First-principles data

According to ωB97X-D3(BJ), gaseous MoClI⁺ (quartet, cation of: chloroiodomolybdenum) has a Mo-Cl distance of 2.167 Å, a Mo-I distance of 2.469 Å and a Cl-Mo-I angle of 126 degrees.

According to r²SCAN, the Mo-Cl pair (Mo on Cu's site and Cl on Cu's site) in Cu (Fm-3m) (108-site supercell) has a Mo-Cl distance (in the most stable configuration found) of 4.56 Å.